Simulation summary

| Formula | Symmetry | Theory | Result |
|---|---|---|---|
| Rb3SbCl6 | P21/c | r2SCAN+rVV10 | mean Bader charge on rubidium atoms 0.87 e; mean Bader charge on antimony atoms 1.71 e; mean Bader charge on chlorine atoms -0.72 e |
| ordered Mg0.2Zn0.8Se | P3m1 | DFT-r2SCAN | m_h* (ab plane) 0.83 m_0 |
| Rb2TaPd3S6 | Fmmm | DFT-r2SCAN | mean Bader charge on rubidium atoms 0.85 e; mean Bader charge on palladium atoms 0.26 e; mean Bader charge on tantalum atoms 2.10 e; mean Bader charge on sulfur atoms -0.76 e |
| K3In3SnS8 | R-3m | r2SCAN+rVV10 | effective mass of conduction electrons within the a–b plane 0.41 m_0; c-axis electron effective mass 0.72 m_0 |
| CaNiAl2 | Cmcm | DFT-r2SCAN | elastic tensor component C44 39.7 GPa; elastic tensor component C55 78.3 GPa; elastic tensor component C66 43.3 GPa |
| BiMn2SnO6 | P1 | r2SCAN+U | net magnetic moment μ 0.00 Bohr magnetons per atom |
| C6H18Cl4CoN2 | P-1 | r2SCAN+rVV10 | average Bader volume per N atom 12.5 Å3; average Bader volume per H atom 5.5 Å3; average Bader volume per Co atom 12.6 Å3; average Bader volume per C atom 8.2 Å3; average Bader volume per Cl atom 33.1 Å3 |
| Mg2Ir | I4/mcm | DFT-r2SCAN | interband part of Im ε(ω) at a photon energy of 3 eV 8.0; interband part of Im ε(ω) at a photon energy of 5 eV 6.4 |
| RhPd6Ag | P4/mmm | r2SCAN+SOC | magnetocrystalline anisotropy constant 0.96 MJ/m³; magnetocrystalline anisotropy (MCA) 0.73 meV per magnetic atom; magnetocrystalline anisotropy field μ₀H_A 6.9 T; magnetic hardness parameter 3.12; upper bound on (BH)_max 25 kJ/m³; spin part of the magnetisation 0.35 T |
| HgZn(SCN)4 | I-4 | DFT-r2SCAN | band gap pressure coefficient -152 meV/GPa; computed slope of E_g versus the natural logarithm of volume 0.94 eV; computed change in the smallest direct energy gap per unit volumetric strain 1.11 eV; B 6.2 GPa |
| HoMgIn | P-62m | DFT-r2SCAN | spectral width of the hyperbolic regime 0.00 eV; average interband contribution to Im(ε) in the 800–2500 nm range 35 |
| Mg2VO2(BO3) | Pbam | r2SCAN+U shifted to the HSE06 gap | refractive index at 589 nm for light polarized along a 1.82; RI at 589 nm (along b) 1.77; refractive index along the c axis at 589 nm 1.98 |
| C18H14Cl2PdS2 | P-1 | r2SCAN+rVV10 | average Bader volume per Pd atom 18.1 Å3; average Bader volume per C atom 11.4 Å3; average Bader volume per H atom 6.5 Å3; average Bader volume per S atom 19.2 Å3; average Bader volume per Cl atom 31.6 Å3 |
| CH2N4O | P41212 | r2SCAN+rVV10 shifted to the HSE06 gap | n(0) 1.66; ε_inf 2.77; refractive index at a wavelength of 589 nm 1.69; optical birefringence (λ → ∞) 0.125; birefringence at 589 nm 0.131; Abbe number (ν_d) 43 |
| BaSi | Cmcm | DFT-r2SCAN | CIELAB lightness 68; CIELAB a* 7; CIELAB b* -3; C* 7 |
| MgP2 | P21/c | DFT-r2SCAN | effective electron mass at 2° to the c direction 0.23 m_0; CB effective mass m_e* at 2° from the a* direction 0.76 m_0; m_e* along b 0.79 m_0 |
| Ag2GaAl2 | P-3m1 | DFT-r2SCAN | heat of formation 0.04 eV atom⁻¹ |
| HfNbSi2P2 | P4mm | DFT-r2SCAN | barycentre of the filled part of the P 3p band referenced to the Fermi energy -3.29 eV |
| Ag2In5 | I4/mmm | DFT-r2SCAN | worst-axis ρ_0λ 12.0 ×10⁻¹⁶ Ω m² |
| Cu2NiGeO4 | Fmm2 | r2SCAN+U | Cu-3d N(E_F) per eV per Cu atom 0.38; Ni-3d N(E_F) per eV per Ni atom 0.018; Ge-4s N(E_F) per eV per Ge atom 0.003; Ge-4p N(E_F) per eV per Ge atom 0.003; O-2p N(E_F) per eV per O atom 0.048 |
| RbSb(PO4)2 | P-3 | DFT-r2SCAN | mean Bader charge on rubidium atoms 0.92 e; mean Bader charge on antimony atoms 3.26 e; mean Bader charge on phosphorus atoms 3.88 e; mean Bader charge on oxygen atoms -1.49 e |
| Sr2RhIrZn6 | R-3m | DFT-r2SCAN | interband part of Im ε(ω) at a photon energy of 3 eV 9.9; interband part of Im ε(ω) at a photon energy of 5 eV 6.0 |
| Hf5Rh4Pd | P4/mmm | DFT-r2SCAN | 5d orbital population per Hf atom (occupied states) 2.9; barycentre of the filled part of the Hf 5d band referenced to the Fermi energy -3.18 eV; 4d orbital population per Rh atom (occupied states) 8.3; barycentre of the filled part of the Rh 4d band referenced to the Fermi energy -3.43 eV; 4d orbital population per Pd atom (occupied states) 9.2; barycentre of the filled part of the Pd 4d band referenced to the Fermi energy -4.02 eV |
| SrZnCl4 | I41/a | r2SCAN+SOC | r2SCAN band gap with spin-orbit coupling 5.23 eV |